Simulation summary

Calculations on amorphous Ge40Te43S17 with r²SCAN+rVV10 (remark: a learned potential made the glass) yield a mean Born effective charge (BEC) on germanium atoms of 2.22 e, a mean Born effective charge (BEC) on sulfur atoms of -2.15 e and a mean Born effective charge (BEC) on tellurium atoms of -1.21 e.